We ran r²SCAN on a neutral In vacancy (V_In) (next to 2 As and 2 P) in orthorhombic Ga3In3PAs5 in Pmm2, No. 25 (24-atom simulation cell) and found that its mean outward relaxation of the nearest neighbours around the defect is -0.320 Å and its displacement d_max of the most displaced host atom is 0.511 Å.
We ran PBEsol on neutral Ti on the Al site (Ti_Al) in orthorhombic AlCuTi2 in Cmmm, No. 65 (32-atom simulation cell) and found that its mean outward relaxation of the nearest neighbours around the defect is 0.006 Å and its displacement d_max of the most displaced host atom is 0.035 Å.
When neutral Ga on the In site (Ga_In) (next to 3 As and 1 P) in monoclinic Ga2In3P3As2 in Cm, No. 8 (30-atom simulation cell) is calculated with PBE, the mean outward relaxation of the nearest neighbours around the defect is -0.140 Å and the displacement d_max of the most displaced host atom is 0.163 Å.
We ran PBE on a neutral N vacancy (next to 6 Zr) in TiZr2N3 in P-3m1 (24-atom cell) and found that its mean outward relaxation of the nearest neighbours around the defect is 0.037 Å and its displacement d_max of the most displaced host atom is 0.037 Å.